At the PBEsol+DMFT level, Co₄Pd₃Fe₂ intermetallic (C2/m) shows a computed VBM–CBM gap of 0.00 eV.